DFT results

Si at the Σ5 (310)[001] symmetric tilt boundary in body-centred cubic W, interstitial, 1.26 solute atoms per nm²; r2SCAN; minimum Si-W distance: 2.39 angstrom; Bader-analysis charge state of the silicon solute (negative = electrons gained): -0.69 e; expansion normal to the boundary relative to the clean boundary: 0.11 angstrom